First-principles data

Formula  Space group  Case  Theory  Remark  Result
monoclinic TiSnS4  P2/m  -  SCAN  -  DOS near E_F (about ±0.2 eV) 0.112 states/eV per atom
tetragonal Cu2Cd2N  P4/mmm  -  LDA (VWN)  -  DOS near E_F (about ±0.2 eV) 0.357 states/eV per atom
monoclinic HfTaSe4  P2/m  (100) biaxial strain, ε = +2.4%  PBE  -  DOS near E_F (about ±0.2 eV) 0.382 states/eV per atom
tetragonal Tl2SbBi  P4/mmm  in the In2SbBi lattice  PBE+D3(BJ)  doubtful  DOS near E_F (about ±0.2 eV) 0.478 states/eV per atom; Fermi velocity averaged over the Fermi surface 5.617 10⁵ m/s